Simulation summary

crystal	symmetry	system	functional	result
trigonal PtSeTe	P3m1, trigonal	-2.4% uniaxial deformation along [11-20]	GGA-PBEsol	atomic volume 21.7 Å3/atom
orthorhombic Fe2PtNi	Pmmm, orthorhombic	+4.5% (010) biaxial strain	r²SCAN	magnetization M 1.80 μB per atom
rhombohedral CoNi	R-3m, rhombohedral	-	EAM (force field)	atomic volume 11.0 Å3/atom
Cu2IrGa	Fm-3m	on the lattice of Cu2CoGa	GGA-PBEsol	mean nearest-neighbour (NN) spacing 2.471 Å; average nearest-neighbor distance at the 8-coordinate Ir site 2.471 Å